With LDA, we obtain for Sr₄SiGeO₈ (Pc, #7) (remark: doubtful: it includes the strain energy of another functional's geometry) a ΔE_mix vs. P21/c Sr₂SiO₄ and P21/c Sr₂GeO₄ of 5.483 meV per atom.

Calculations on Ta₂WMoO₁₁ (tantalum tungsten molybdenum oxide) (R3m, #160) with HLE17 yield a CBM effective mass of 0.81 m_e.